Task: estimate the LAK result for neutral Cd on the Te site in Cd2SeTe (P-4m2, tetragonal) (32-atom cell, μ_i = μ_i(pure element)) (remark: doubtful: it includes the strain energy of another functional's geometry).
Answer: formation energy 2.31 eV